Simulation summary

Calculations on the surface reaction SiBrCl2* → SiBrCl* + Cl* over ZrSi2(021), Si-terminated, axes c < a < b with rev-vdW-DF2 (remark: the barrier may be too low, as DFT didn't follow the whole path) yield a r(Cl···Si) of the scissile bond in the transition structure of 2.75 Å, a transition-state imaginary-mode wavenumber with immobile slab atoms, sign dropped of 42 cm⁻¹, a q_ads(TS), net Bader charge of -0.79 e and a ΔZPE‡ (forward) of -0.03 eV. With rev-vdW-DF2, we obtain for the surface reaction SiHCl3* → SiHCl2* + Cl* on CoSi (100), Co/Si-terminated, carrying 1.9 Cp per nm² beforehand (1.56 nm² surface supercell) (remark: DFT didn't follow the whole path) a r(Cl···Si) of the scissile bond in the transition structure of 2.15 Å, a transition-state imaginary-mode wavenumber with immobile slab atoms, sign dropped of 110 cm⁻¹, a q_ads(TS), net Bader charge of -0.17 e and a ΔZPE‡ (forward) of -0.03 eV.